Q: What does r2SCAN+rVV10 give for an O atom (in a molecule with no bond to the surface; bonded to H and C; donating an H bond to O) of intact adsorbed EtCOOH on trimethylsilylated α-cristobalite SiO₂(101) (2.4 OSiMe3/nm², 2.4 OH/nm²) (0.61 nm⁻² coverage) (remark: one of several forms of this termination; at best metastable, as a reacted form is lower)?
A: The O-H bond distance is 0.99 Å, the O-C bond distance is 1.33 Å, the H···O distance of the donated hydrogen bond is 1.70 Å and the height relative to the topmost heavy atom of the surface before adsorption is -0.9 Å.